Simulation summary

Li3Al2 (space group R-3m), (0001) face, 4.7 Å thick film; r²SCAN (remark: doubtful: it includes the strain energy of another functional's geometry); surface formation energy 0.77 J/m²
Cd2PI (space group R3m), (11-20) face, 6.5 Å thick film; GGA-PBEsol; surface formation energy 0.28 J/m²
corundum-type indium oxide, (0001) face, 9.8 Å thick film; GGA-PBE; surface formation energy 1.03 J/m²
Ti2RuAl (space group P4/mmm), (1 1 0) face, 8.8 Å thick film; SCAN (remark: doubtful: it includes the strain energy of another functional's geometry); surface formation energy 1.98 J/m²
polar orthorhombic hafnium oxide (space group Pca21), (1 0 0) face, 10.4 Å thick film; GGA-PBEsol (remark: doubtful: the cells may differ in a second way, such as a distortion that only some of them made, so their differences needn't come from the stated change); surface formation energy 1.59 J/m²
orthorhombic copper germanium selenide (space group Imm2), (1 0 0) face, 8.1 Å thick film; PET-OMat-S (machine-learned potential); surface formation energy 0.27 J/m²
TiGeSi (space group Fdd2), (1 0 0) face, 3.7 Å thick film; GGA-PBE; surface formation energy 1.56 J/m²
B2 MgAg (space group Pm-3m), (110) surface, 13.9 Å film; r²SCAN (remark: doubtful: it includes the strain energy of another functional's geometry); surface formation energy 0.96 J/m²
Hf3CN2 (space group Immm), (001) surface, 19.3 Å film; r²SCAN+SOC (remark: doubtful: it includes the strain energy of another functional's geometry); surface formation energy 2.70 J/m²
hexagonal tungsten trioxide (space group P6/mmm), (11-20) face, 8.6 Å thick film; GGA-PBE (remark: doubtful: it includes the strain energy of another functional's geometry); surface formation energy 1.21 J/m²
C11b molybdenum disilicide, (0 0 1) face, 11.7 Å thick film; SevenNet-0 (machine-learned potential); surface formation energy 1.19 J/m²
ScCu2N2Cl (space group P-6m2), (11-20) face, 9.5 Å thick film; r²SCAN; surface formation energy 0.56 J/m²